Within HSE06 on r2SCAN geometries, an O atom (bonded to 1 In, 1 Ga and 1 Zn; 3.47 Å from the defect) at interstitial H (charge +1; as a hydroxyl; nearest metals In at 2.6 Å, Zn at 2.7 Å, Zn at 2.7 Å, Zn at 2.7 Å and Ga at 3.3 Å) in amorphous InGaZnO4 of low density (5.24 g/cm³) (remark: such values missed their lab check; a learned potential made the glass) is found to have a quadrupole coupling C_Q of ¹⁷O of 4.48 MHz.